Simulation summary

crystal, system, theory, remark, result
"amorphous MoO3 with an OH density of 4.1 nm⁻², as a model of native Mo oxide", "reaction Mo(CO)6 → Mo(CO)5* + CO, 1.46 nm² supercell", r2SCAN+rVV10, "this method missed its lab check on barriers; from a constrained structure, not a true saddle; one patch of a glass that a learned potential made", activation barrier (from the adsorbed state) 1.31 eV; transition-state energy (relative to the separated reactants) 0.59 eV
H/Si(100)-(2×1) with H-Si-Si-H dimers, "etch step (*Si)2(*SiH)SiF + HF(g) + H2O(g) → (*Si)(*SiH)SiF2 + *SiH + H2O(g) (HF breaking the Si-Si back bond, with H2O as the proton's relay; biaxially strained by +2%), 1.23 nm² surface cell", HSE06-D3(BJ)//r2SCAN+rVV10, r2SCAN+rVV10 missed its lab check on barriers; a higher saddle may lie on the way; the saddle covers only part of the step, activation barrier (from the adsorbed state) 1.27 eV; transition-state energy (relative to the separated reactants) 0.42 eV; reverse barrier (from the adsorbed products) 1.50 eV